LAK on r2SCAN geometries gives an O atom (bonded to 2 In and 2 Zn; 3.60 Å from the defect) at interstitial H (charge -1; as a hydroxyl; nearest metals Ga at 2.7 Å, In at 2.8 Å, In at 2.8 Å, Zn at 2.9 Å and In at 2.9 Å) in amorphous InGaZnO4 (remark: such values missed their lab check; a learned potential made the glass; it may ionize in a larger cell; metals trap two of the electrons, and in HSE06 such forms are almost never as stable as charge +1) a NQCC C_Q for ¹⁷O of 1.99 MHz.